We ran ωB97M-V/SMD//B3LYP-D4 on the first intermediate in the aqueous cleavage of the Ge-O bond of GeCl3-OGeH3 (a cluster model of GeO2) by OH⁻ (3 further explicit waters, etchant at 1 mol/L, associative path; at this point: adduct) and found that its Ge-O Wiberg bond order (bond to the leaving group) is 0.76, its intrinsic atomic orbital charge on the central Ge is 1.33 e and its intrinsic atomic orbital charge on the leaving O is -0.91 e. When the third transition state in the aqueous cleavage of the Ge-O bond of Ge(OH)2F-OSiH3 (a cluster model of SiGe's oxide) by HCl (3 further explicit waters, etchant at 1 mol/L, its parts already together, associative path; at this point: Ge-O breaks) is calculated with ωB97M-V/SMD//B3LYP-D4, the Ge-O Wiberg bond order (bond to the leaving group) is 0.16, the intrinsic atomic orbital charge on the central Ge is 1.64 e and the intrinsic atomic orbital charge on the leaving O is -0.88 e. When the second intermediate in the aqueous cleavage of the Ge-O bond of Ge(OH)3-OSi(OH)3 (a cluster model of SiGe's oxide) by HF with H3O⁺ (3 further explicit waters, etchant at 1 mol/L, its parts already together, associative path; at this point: adduct) is calculated with ωB97M-V/SMD//B3LYP-D4, the Ge-O Wiberg bond order (bond to the leaving group) is 0.36, the intrinsic atomic orbital charge on the central Ge is 1.80 e, the intrinsic atomic orbital charge on the leaving O is -0.85 e and the Ge-F Wiberg bond order (new bond) is 0.54. When the second transition state in the aqueous cleavage of the Ge-O bond of GeCl2(OH)-OGeH3 (a cluster model of GeO2) by HF (3 further explicit waters, etchant at 1 mol/L, associative path; at this point: H transfer) is calculated with ωB97M-V/SMD//B3LYP-D4, the Ge-O Wiberg bond order (bond to the leaving group) is 0.62, the intrinsic atomic orbital charge on the central Ge is 1.48 e and the intrinsic atomic orbital charge on the leaving O is -0.80 e. When the second intermediate in the aqueous cleavage of the Ge-O bond of Ge(OGeH3)(OH)2-OGeH3 (a cluster model of GeO2) by H2O2 (keeping its O-O bond) (3 further explicit waters, etchant at 1 mol/L, associative path; at this point: adduct) is calculated with ωB97M-V/SMD//B3LYP-D4, the Ge-O Wiberg bond order (bond to the leaving group) is 0.42, the intrinsic atomic orbital charge on the central Ge is 1.71 e and the intrinsic atomic orbital charge on the leaving O is -0.78 e. When the first intermediate in the aqueous cleavage of the Ge-O bond of GeCl(OH)2-OGeH3 (a cluster model of GeO2) by H3PO4 (3 further explicit waters, etchant at 1 mol/L, associative path; at this point: adduct) is calculated with ωB97M-V/SMD//B3LYP-D4, the Ge-O Wiberg bond order (bond to the leaving group) is 0.72, the intrinsic atomic orbital charge on the central Ge is 1.61 e and the intrinsic atomic orbital charge on the leaving O is -0.90 e. We ran ωB97M-V/SMD//B3LYP-D4 on the third transition state in the aqueous cleavage of the Ge-O bond of GeF3-OSiH3 (a cluster model of SiGe's oxide) by F⁻ (3 further explicit waters, etchant at 1 mol/L, associative path; at this point: 2 H transfers) and found that its Ge-O Wiberg bond order (bond to the leaving group) is 0.45, its intrinsic atomic orbital charge on the central Ge is 1.82 e and its intrinsic atomic orbital charge on the leaving O is -0.90 e. We ran ωB97M-V/SMD//B3LYP-D4 on the intermediate in the aqueous cleavage of the Ge-O bond of Ge(OH)3-OSi(OH)3 (a cluster model of SiGe's oxide) by OH⁻ (3 further explicit waters, etchant at 1 mol/L, associative path; at this point: adduct) and found that its Ge-O Wiberg bond order (bond to the leaving group) is 0.52, its intrinsic atomic orbital charge on the central Ge is 1.72 e and its intrinsic atomic orbital charge on the leaving O is -1.00 e. When the third transition state in the aqueous cleavage of the Ge-O bond of GeCl2(OH)-OGeH3 (a cluster model of GeO2) by F⁻ (3 further explicit waters, etchant at 1 mol/L, associative path; at this point: 3 H transfers) is calculated with ωB97M-V/SMD//B3LYP-D4, the Ge-O Wiberg bond order (bond to the leaving group) is 0.58, the intrinsic atomic orbital charge on the central Ge is 1.49 e and the intrinsic atomic orbital charge on the leaving O is -0.91 e. When the third intermediate in the aqueous cleavage of the Ge-O bond of Ge(OGeH3)(OH)2-OGeH3 (a cluster model of GeO2) by water (3 further explicit waters, in pure water, associative path; at this point: adduct) is calculated with ωB97M-V/SMD//B3LYP-D4, the Ge-O Wiberg bond order (bond to the leaving group) is 0.37, the intrinsic atomic orbital charge on the central Ge is 1.71 e and the intrinsic atomic orbital charge on the leaving O is -0.78 e. When the second intermediate in the aqueous cleavage of the Ge-O bond of Ge(OH)3-OH by H3PO4 (3 further explicit waters, etchant at 1 mol/L, associative path; at this point: adduct) is calculated with ωB97M-V/SMD//B3LYP-D4, the Ge-O Wiberg bond order (bond to the leaving group) is 0.33, the intrinsic atomic orbital charge on the central Ge is 1.76 e and the intrinsic atomic orbital charge on the leaving O is -0.70 e. We ran ωB97M-V/SMD//B3LYP-D4 on the second transition state in the aqueous cleavage of the Ge-O bond of Ge(OH)3-OGe(OH)3 (a cluster model of GeO2) by H2PO4⁻ (3 further explicit waters, etchant at 1 mol/L, associative path; at this point: H transfer) and found that its Ge-O Wiberg bond order (bond to the leaving group) is 0.43, its intrinsic atomic orbital charge on the central Ge is 1.73 e and its intrinsic atomic orbital charge on the leaving O is -0.86 e.